formula  space group  functional  static dielectric constant ε_0
Sr2Zn(OH)6  P2_1/c  DFT (r2SCAN)  25.1